First-principles data

| compound | symmetry | case | functional | remark | result |
|---|---|---|---|---|---|
| hexagonal Ru | P6_3/mmc | Co solute | r2SCAN | this method missed its lab check on differences between solutes | equilibrium activation energy of diffusion by vacancies, from its most stable site 4.71 eV |
| gas-phase reaction Al(NMe2)2(OiPr) → Al(NMe2)(OiPr) + NMe2 | - | - | a collision-limit estimate on ωB97M-V//PBE0-D3(BJ) | not checked against measurements | log10 of an upper bound on the high-pressure rate constant in s⁻¹ (200 °C) -23.0; log10 of an upper bound on the high-pressure rate constant in s⁻¹ (300 °C) -15.5; log10 of an upper bound on the high-pressure rate constant in s⁻¹ (400 °C) -10.2 |
| amorphous WO3 with an OH density of 4.1 nm⁻², as a model of native W oxide | - | reaction MoF6 → MoF5* + F*, 1.46 nm² cell | HSE06-D3(BJ)//r2SCAN+rVV10 | r2SCAN+rVV10 missed its lab check on barriers; from a constrained structure, not a true saddle; one patch of a glass that a learned potential made | transition-state energy (relative to the separated reactants) -0.61 eV |
| ZB InP | - | V(In) center, charge -1, spin 1, about C2v symmetry, nucleus: P with 3 In at 2.52 to 2.53 Å, 3.99 Å from the atom with the most spin, mean of 2 alike | r2SCAN on HSE06 geometries | a lower, rearranged state exists; the ground state is unsure | net spin on the atom (in its Voronoi cell) 0.063 electrons |
| pristine TiN(100) | - | reaction RuCp2 → C10H9Ru* + H* (by C-H scission, with the H going to the surface's N; RuCp2 = bis(cyclopentadienyl)ruthenium) at a full inhibitor layer of acetylacetone (enol) (bound by Hacac → C5H7O2* + ½ H2; 3.4 per nm²), less one molecule per cell,, 1.78 nm² cell, gas at 10 Pa | transition-state theory on r2SCAN+rVV10 | not checked against measurements; with estimated vibrations | Arrhenius activation energy of the reaction from the adsorbed state (250 °C) 2.13 eV; log10 of the prefactor of the reaction from the adsorbed state in s⁻¹ (250 °C) 12.8; log10 of the rate constant of the reaction from the adsorbed state in s⁻¹ (250 °C) -7.7; log10 of the reverse rate constant in s⁻¹ (250 °C) 8.1; log10 of the forward rate per site in s⁻¹, ignoring the reverse reaction (250 °C) -15.5 |
| a-InGaZnO (In:Ga:Zn = 1:4:1) | - | O atom (neighbours Ga at 1.86 Å (which has 4 O), Ga at 1.88 Å (3 O), Zn at 2.12 Å (4 O), Ga at 2.19 Å (5 O); 3.27 Å from the defect) at an O vacancy (charge +1; the missing O was bonded to 1 In and 3 Ga; nearest metals Ga at 1.8 Å, Ga at 2.1 Å, Ga at 2.5 Å, In at 2.5 Å and Ga at 3.2 Å) | r2SCAN | a learned potential made the glass; this form is never the stable one in HSE06 | net s spin on the atom (in its PAW sphere) 0.004 electrons; net p spin on the atom (in its PAW sphere) 0.041 electrons |
| CH3C(CH3)N* → CH3C(CH2)N* + H* on the Al-terminated θ-CuAl2(001) surface | - | - | harmonic transition-state theory on r2SCAN+rVV10//rev-vdW-DF2 | the same calculation in rev-vdW-DF2 missed its lab check on barriers | log10 of the forward rate constant in s⁻¹ (200 °C) 3.5; log10 of the forward rate constant in s⁻¹ (300 °C) 5.3; log10 of the forward rate constant in s⁻¹ (400 °C) 6.5; log10 of the backward rate constant in s⁻¹ (300 °C, per site at unit coverages) 5.1 |
| amorphous HfO2 film surface with an areal OH density of 6.7/nm² | - | reaction [C6H6N]* + Hf(MeCp)2Me2 → Me* + [C6H6N]Hf(MeCp)2Me (Hf(MeCp)2Me2 = dimethylbis(methylcyclopentadienyl)hafnium) at a full inhibitor layer of aniline (bound by aniline + OH* → C6H6N* + H2O; 4.2 per nm²), 1.19 nm² cell, gas at 10 Pa | transition-state theory on HSE06-D3(BJ)//r2SCAN+rVV10 | not checked against measurements; a higher saddle may lie on the way; crowded by its periodic images; from a constrained structure, not a true saddle; one patch of a glass that a learned potential made; with estimated vibrations | log10 of the net rate per site in s⁻¹, ignoring competing reactions (150 °C) -21.9; log10 of the net rate per site in s⁻¹, ignoring competing reactions (250 °C) -18.3; log10 of the net rate per site in s⁻¹, ignoring competing reactions (350 °C) -15.9 |
| the gas-phase ion-pair formation e⁻ + RuF2Cl → RuFCl⁺ + F⁻ + e⁻ | - | - | CCSD(T)//ωB97X-D3(BJ) | not checked against measurements | thermochemical threshold energy at 0 K 10.14 eV |
| Pb substituting for In in free-standing monolayer InSe | - | - | r2SCAN+rVV10 | not checked against measurements | formation energy when neutral (from fcc Pb and solid In) 1.46 eV |
| O vacancy close to the o-Hf0.5Zr0.5O2(100)/a-SiO2 heterointerface | - | 1.8 Å into the amorphous SiO2 from interface 1, total charge 0, reaction: Si-Si + a free H atom → Si• + H-Si, or a bridge of H | r2SCAN+rVV10 | one path at one site in one model; an end point may not be fully relaxed; may include a change elsewhere in the stack; the path dips below its end; not checked against measurements | reaction energy (final less initial state) -0.41 eV |
| Ru(CO)4 adsorbed on Ru/Si-terminated CsCl-type RuSi(110) | - | - | rev-vdW-DF2 | - | shortest bond from adsorbate Ru to surface Si 2.52 Å; shortest bond from adsorbate Ru to surface Ru 2.86 Å; shortest bond from adsorbate C to surface Ru 2.06 Å; longest Ru-C bond length within the adsorbate 2.14 Å; longest C-O bond length within the adsorbate 1.17 Å |